Computed values

crystal  symmetry  theory  remark  enthalpy of formation [eV per atom]  experimental value
orthorhombic KCu2NbS4  No. 40  PBEsol  -  -0.87  -
orthorhombic Ca2ZnAl  No. 63  HSE06  -  -0.21  -
AuTi2As3  P-4m2  LDA  -  -0.58  -
monoclinic Zr3TiNb2N6  No. 12  r2SCAN  -  -1.65  -
TiRh4Zn2Ga  P4/mmm  r²SCAN+D3(BJ)  -  -0.80  -
C15 TaCo2  Fd-3m  HSE06  doubtful  -0.06  -
CsNO2  Cm  HSE06  -  -0.93  CsNO2 (Pm-3m): formation enthalpy = -85 kcal/mol, or -0.921 eV/atom (298 K)
KNa2Sc3Se6  Cm  vdW-DF3-opt2  doubtful: it includes the strain energy of another functional's geometry  -1.66  -
tetragonal AgAuAl2Se4  No. 82  r2SCAN  -  -0.65  -
In4GaP5  I-4  r²SCAN+D3(BJ)-ATM  -  -0.39  -
tetragonal MgSc2Zn  No. 99  r²SCAN+SOC  -  -0.15  -
trigonal Hf2N  No. 164  HSE06  doubtful: it includes the strain energy of another functional's geometry  -1.29  -
tetragonal BSi2Bi  No. 122  vdW-DF2  -  0.36  -
monoclinic In4Al2NSb5  No. 6  MACE-MPA-0 (machine-learned potential)  -  0.00  -
monoclinic In2Te5  No. 12  r²SCAN+D4  doubtful: it includes the strain energy of another functional's geometry  -0.31  In2Te5 (phase not stated): formation enthalpy = -191.7 kJ/mol
orthorhombic TlInF2  No. 74  r²SCAN+rVV10  -  -1.86  -